{"compound": "single Cu adatom at a type-A step edge (square microfacet) of Ru(0001)", "method": "transition-state theory on PBEsol", "remark": "the same calculation in r2SCAN+rVV10 missed its lab check on barriers", "jump rate per path over the step edge to the lower terrace at 25 °C [s⁻¹]": 64000, "jump rate per path over the step edge to the lower terrace at 100 °C [s⁻¹]": 2e+06, "jump rate per path over the step edge to the lower terrace at 250 °C [s⁻¹]": 1e+08, "jump rate per path over the step edge to the lower terrace at 400 °C [s⁻¹]": 9.1e+08}
{"compound": "clean Si(001)-2×1", "system": "band of the bend of GeH bonded to B, Ge and two Si (2 modes per cell) at the reacting site after the step BH3(g) → BH2* + H* (at the two atoms of one dimer (bare Ge and bare Ge)), 2.4 nm² cell", "method": "r²SCAN+rVV10", "remark": "the product may have lower forms", "harmonic vibrational frequency of the band's lowest mode [1/cm]": 520, "highest harmonic frequency in the band [1/cm]": 552}
{"compound": "Cl-covered Si(001)-2×1", "system": "neutral Pb atom on Si's site, 2.36 nm² cell", "method": "r²SCAN+rVV10", "average Pb–host bond length for Pb in the sixth atomic layer [Å]": 2.57, "mean length of the Pb atom's bonds to the host (in the ninth atomic layer) [Å]": 2.57}
{"compound": "Pb2Li7", "space_group": "P-3m1", "system": "r2SCAN structure", "method": "LAK + Boltzmann transport with a constant mean free path", "remark": "not checked against measurements", "orbital MR (B ⊥ I, Bλ = 100 T nm, three-axis average) [%]": 1.6, "orbital MR (B ⊥ I, Bλ = 1000 T nm, three-axis average) [%]": 49, "orbital contribution to the longitudinal magnetoresistance at Bλ = 100 T nm, averaged over x, y and z [%]": 0.58, "orbital contribution to the longitudinal magnetoresistance at Bλ = 1000 T nm, averaged over x, y and z [%]": 11}
{"compound": "BeAu2", "space_group": "I4/mmm", "system": "(001) top surface, current along [100], single crystal with fully diffuse surfaces", "method": "r²SCAN + a Boltzmann size-effect model", "remark": "not checked against measurements; its bulk resistivity comes from a calculation that missed its lab check", "resistivity of a 5 nm wide square wire at 295 K [uOhm cm]": 24.1, "resistivity of a 10 nm wide square wire at 295 K [uOhm cm]": 16.3, "resistivity of a 20 nm wide square wire at 295 K [uOhm cm]": 12.2}
{"compound": "hydroxylated (0001) surface of α-Al2O3 at a bridging OH coverage of 15.3 nm⁻²", "system": "band of the O-H stretch of hydrogen-bonded OH bonded to two Al (2 modes per cell) at the reacting site before the step O-H* + Hf(MeCp)2Me(OMe) → O-Hf(MeCp)2(OMe)* + CH4, 1.4 nm² cell", "method": "r²SCAN+rVV10", "remark": "such values missed their lab check in r2SCAN+rVV10; rough for a hydrogen-bonded group", "0→1 transition wavenumber (Morse oscillator estimate) [1/cm]": 3374}
{"compound": "an isolated pair of neutral Be and In atoms", "system": "lowest electronic state found, head-on collision, by centre-of-mass energy", "method": "scalar-relativistic LDA", "remark": "not checked against measurements", "distance of closest approach at 1 eV [Å]": 1.818, "distance of closest approach at 3 eV [Å]": 1.630, "distance of closest approach at 10 eV [Å]": 1.349, "distance of closest approach at 30 eV [Å]": 1.067, "distance of closest approach at 100 eV [Å]": 0.793, "distance of closest approach at 300 eV [Å]": 0.574}
{"compound": "Si0.5Ge0.5(100)-(2×1), with one H on each dimer atom", "system": "Hf atom (bonded to H and 4 Br) of intact adsorbed HfBr4, coverage 0.82 per nm²", "method": "PBEsol ΔSCF on r²SCAN+rVV10 geometries", "remark": "its lab check passed, but had no case like this; one random arrangement of the alloy; its calibration, in a metal, may not carry over; less sure, as electrons probably drifted into a level that the hole pulls down; less sure for a transition metal in a compound", "Hf 4f7/2 binding energy (referenced to the vacuum level of the adsorbate-free surface, calibrated to one measured line) [eV]": 21.70}
{"compound": "amorphous InGaZnO4 of low density (4.75 g/cm³)", "system": "O atom (neighbours Ga at 2.03 Å (which has 5 O), In at 2.09 Å (5 O), In at 2.16 Å (4 O), Zn at 2.21 Å (4 O)), defect-free, quenched sample 1, 1 eV broadening, energy scale calibrated to ZnO's measured peak", "method": "r²SCAN with half a core hole", "remark": "not checked against measurements; a learned potential made the glass", "σ_peak (O K-edge absorption, 1st of 4 peaks) [Mb]": 0.99, "O K-edge XANES peak height (absolute cross section, 2nd of 4 peaks) [Mb]": 1.14, "O K-edge NEXAFS cross section at the 3rd of 4 maxima [Mb]": 0.63, "σ_peak (O K-edge, peak 4 of 4) [Mb]": 0.44}
{"compound": "gaseous MoO(NH2)⁻", "system": "triplet, anion of: amidooxomolybdenum", "method": "ωB97X-D3(BJ)", "Mo–O distance [Å]": 1.699, "Mo–N distance [Å]": 1.987, "N–Mo–O angle [deg]": 136}
{"compound": "β-silicon nitride", "space_group": "P6_3/m", "system": "native nitrogen interstitial (N_i), net spin 1 μB at charge 0 and 0 μB at charge -1, in a metastable form at charge 0", "method": "hybrid DFT (HSE06)", "remark": "from an extrapolated curve; such barriers missed their lab check, and real ones can be far lower", "classical hole trapping barrier from configuration-coordinate potential energy curves, defect charge -1 before capture [eV]": 0.03}
{"compound": "an isolated pair of neutral Mn and Pt atoms", "system": "lowest electronic state found, classical scattering by the repulsive part of the potential, by centre-of-mass energy", "method": "scalar-relativistic r²SCAN", "remark": "not checked against measurements", "MTCS at 100 eV [Å²]": 4.15, "MTCS at 300 eV [Å²]": 2.71, "MTCS at 1000 eV [Å²]": 1.57, "MTCS at 3000 eV [Å²]": 0.873}
{"compound": "SiGe:In (F-43m, N_In = 7.3×10²⁰ cm⁻³, 3.12% of Si sites)", "system": "ordered alloy, periodic array of neutral dopants, at the undoped r2SCAN lattice, no spin-orbit coupling", "method": "LAK on r²SCAN geometries", "remark": "the same calculation in HSE06 missed its lab check", "optical m* for p-type carriers [m_0]": 0.347, "unscreened plasma frequency [eV]": 1.71}
{"compound": "cleavage of the SnCl2(O2CH)–Cl bond in gas-phase SnCl3(O2CH)", "method": "r²SCAN-D4//ωB97X-D3(BJ)", "remark": "not checked against measurements", "BDE at 0 K [eV]": 3.41}
{"compound": "free-standing ZrO2 slab (parent phase: polar orthorhombic Pca21, orientation: (111), cation layers: 8)", "system": "polar axis c, with 4 × (O replaced by 2 F) on each face per 46 Å² cell", "method": "r²SCAN+rVV10", "remark": "not checked against measurements", "mean Bader charge of the cations in cation layer 7 from the face the polarization points toward [e]": 2.69, "mean Bader charge of the cations in cation layer 8 from the face the polarization points toward [e]": 2.76}
{"compound": "trimethyl(pyrrolidino)silane adsorbed on amorphous SiO2 with 4.1 OH per nm²", "system": "coverage 0.69 per nm², intact", "method": "r²SCAN+rVV10", "remark": "one small patch, and a learned potential made the glass; the surface is metastable, as it has a lower form; at best metastable, as a reacted form is lower in r2SCAN+rVV10", "net atoms-in-molecules (Bader) charge on the adsorbate [e]": 0.15, "vacuum level shift ΔE_vac due to adsorption [eV]": -0.54}
{"compound": "monoclinic (P21/c) HfO2 with Ce on 9.38% of the cation sites", "system": "stress-free, one quasi-random Hf29Ce3O64 cell", "method": "hybrid DFT (HSE06)", "remark": "not checked against measurements", "computed energy band gap (counting any defect levels) [eV]": 4.17}
{"compound": "gaseous zirconium tetrabromide (ZrBr4)", "system": "Zr atom (bonded to 4 Br), isolated molecule", "method": "HSE06 ΔSCF on r²SCAN+rVV10 geometries", "remark": "its lab check passed, but lacked some of these elements; its calibration, in a metal, may not carry over; less sure for a transition metal in a compound", "Zr 3d5/2 ionization potential (IP, relative to vacuum, aligned to one experimental line) [eV]": 188.78}
{"compound": "the aqueous equilibrium [Ni(H2O)6]²⁺ + C5HF6O2⁻ ⇌ [Ni(C5HF6O2)(H2O)4]⁺ + 2 H2O", "system": "ligand, in any protonation state: hexafluoroacetylacetonate", "method": "ωB97M-V/SMD//B3LYP-D4 with no outer waters", "remark": "this method missed its lab check; the method's mean absolute error on like measurements is 8.1 log units", "log10 K_assoc at T = 25 °C": 8.4, "standard reaction free energy ΔG° at 25 °C [kJ mol⁻¹]": -47.7}
{"compound": "gaseous IrHF2", "system": "name: difluorohydridoiridium", "method": "ωB97X-D3(BJ)", "E_ZPE [eV]": 0.300}
{"compound": "free-standing HfO2 slab (parent phase: polar orthorhombic Pca21, orientation: (111), cation layers: 5)", "system": "polar axis c, with 3 H2O taken up on each face per 45 Å² cell", "method": "PBEsol on r²SCAN+rVV10 geometries", "remark": "the same calculation in r2SCAN+rVV10 missed its lab check; includes the effect of the field from its faces' net charge", "average adsorption energy E_ads per H2O molecule, referenced to the clean slab (negative if favourable) [eV]": -1.311}
{"compound": "BPSG with an atomic ratio B:P:Si = 3:2:14 (modeled as Si28B6P4O75)", "system": "reaction B-O + NH3 → B-NH2 + H-O of one molecule with one B-O bond, at one 1.36 Å bond picked for a low product, with the attacked B bonded to 3 O, and the leaving O to 1 B and 1 Si at an angle of 149° to the bond", "method": "r²SCAN+rVV10", "remark": "barely checked against measurements; the glass is a bond-switching model; probably about 0.2 eV too low, to judge by coupled cluster on molecules", "E(TS) − E(free molecule) − E(empty glass) [eV]": 0.59, "activation energy Ea from the lowest-energy pre-reaction state at the bond [eV]": 1.55}
{"compound": "thermal (plasma-free) ALD of Rh on Rh(111), Rh(acac)(CO)2 + Si2H6 chemistry", "system": "doses: 10 Pa for 2 s then 100 Pa for 10 s, with 5 s purges, acac: acetylacetonate", "method": "a mean-field microkinetic model on rev-vdW-DF2 (worse than guessing on published processes)", "remark": "this model missed its lab check; the model has no sink for the precursor's carbon, so any that stays limits growth; saturation is unsure, as dense layers rebuild the surface; no growth of Rh, with solid SiC favoured; that may be false, as this functional puts deposition too far uphill", "net areal density of Rh atoms added per cycle at 200 °C [atoms/nm²]": 0.034}
{"compound": "vapor-phase ligand metathesis of MoI4 with AlH(CH3)2 giving MoHI3 and Al(CH3)2I", "method": "collision theory for hard spheres 5 Å across", "remark": "not checked against measurements; no saddle was found, and the real rate may be far lower", "decadic logarithm of an upper limit on the reaction rate constant in cm³ per molecule per second at 100 °C in the high-pressure limit": -9.5, "decadic logarithm of an upper limit on the reaction rate constant in cm³ per molecule per second at 200 °C in the high-pressure limit": -9.5, "decadic logarithm of an upper limit on the reaction rate constant in cm³ per molecule per second at 300 °C in the high-pressure limit": -9.4, "decadic logarithm of an upper limit on the reaction rate constant in cm³ per molecule per second at 400 °C in the high-pressure limit": -9.4}
{"compound": "a-InGaZnO (In:Ga:Zn = 4:2:3)", "system": "Zn atom (bonded to 4 O; 3.52 Å from the defect) at an O vacancy holding two H (charge 0; as two H on metals; the missing O was bonded to 3 In and 1 Zn; nearest metals Zn at 2.1 Å, In at 2.2 Å, In at 2.3 Å, In at 2.5 Å and Zn at 3.1 Å)", "method": "HSE06 on r²SCAN geometries", "remark": "such values missed their lab check; a learned potential made the glass", "⁶⁷Zn quadrupole coupling constant (C_Q) [MHz]": -21.8}
{"compound": "*SiCl3CH3 → *SiCl2CH3 + *Cl over Mo(110)", "method": "harmonic transition-state theory on optB88-vdW//rev-vdW-DF2", "remark": "the same calculation in rev-vdW-DF2 missed its lab check on barriers; the saddle is mainly another motion than the bond's breaking", "log₁₀ of the forward rate constant kf (s⁻¹) at 200 °C": 9.3, "log₁₀ of the forward rate constant kf (s⁻¹) at 300 °C": 9.7, "log₁₀ of the forward rate constant kf (s⁻¹) at 400 °C": 10.1, "log10(k_rev/s⁻¹) at 300 °C, per site at unit coverages": -11.4, "reactive sticking coefficient at 300 °C (log10)": -0.4}
{"compound": "amorphous Al2SiO5", "system": "one triplet O2 molecule, at one cell's lowest site, centred 2.72 Å from the nearest atom of the undisturbed glass, closest contact O to Al 2.67 Å", "method": "r²SCAN on r²SCAN+rVV10 geometries", "remark": "not checked against measurements; a learned potential made the glass; the search can miss sites where the gas takes an electron or reacts", "solution energy E_sol (gas-phase reference, negative = bound) [eV]": -0.05}
{"compound": "a-InGaZnO (In:Ga:Zn = 1:1:2)", "system": "Ga atom (bonded to 5 O; to 4 O without the defect; 3.14 Å from the defect) at an O vacancy holding one H (charge -1; as H on metal; the missing O was bonded to 2 Ga and 1 Zn; nearest metals In at 1.8 Å, Zn at 2.1 Å, Ga at 2.7 Å, In at 3.0 Å and Ga at 3.1 Å)", "method": "HSE06 on r²SCAN geometries", "remark": "such values missed their lab check; a learned potential made the glass; it may ionize in a larger cell; metals trap two of the electrons, and in HSE06 such forms are almost never as stable as charge +1", "NQCC C_Q for Ga-71 [MHz]": 17.7}
{"compound": "Ti_B defect in a freestanding h-BN monolayer", "method": "r²SCAN+rVV10", "thermodynamically stable charge state with the Fermi level at mid-gap [e]": 0.00}
{"compound": "GaAs", "space_group": "F-43m", "system": "recoiling As atom, bonded to 4 Ga, 144-atom cell at 0 K, kicked about 3° off [100], 52° from pointing at a bonded neighbour, on a line that passes 1.9 Å from the Ga atom 4.3 Å ahead", "method": "r²SCAN molecular dynamics", "remark": "not checked against measurements; from the kinematics of one head-on collision with a free atom", "E_min of H ions to transfer Ed (any surviving defect) [eV]": 239, "E_min of He ions to transfer Ed (any surviving defect) [eV]": 64.9, "E_min of B ions to transfer Ed (any surviving defect) [eV]": 28.4, "E_min of F ions to transfer Ed (any surviving defect) [eV]": 19.4, "E_min of Ar ions to transfer Ed (any surviving defect) [eV]": 13.8, "E_min of As ions to transfer Ed (any surviving defect) [eV]": 12.5}
{"compound": "Al(CH3)Cl2 adsorbate on the Al/Co-terminated CoAl(110) facet", "method": "RPBE//rev-vdW-DF2", "remark": "the same calculation in rev-vdW-DF2 missed its lab check; some starts fell apart, so it may be short-lived", "ΔE_ads (negative for stable adsorption) [eV]": -0.77, "E_form using solid Al and CH4, HCl and H2 gases as references [eV]": -2.20}
{"compound": "[NbOF3(H2O)2](aq) + HF(aq) = [NbF4(OH)(H2O)](aq) + H2O", "method": "r²SCAN-D4/SMD//B3LYP-D4 with 12 explicit outer waters", "remark": "not checked against measurements, and ωB97M-V/SMD's mean absolute error on binding constants is 1.8 log units; a species often fell apart among outer waters", "log K at 25 °C": 0.7}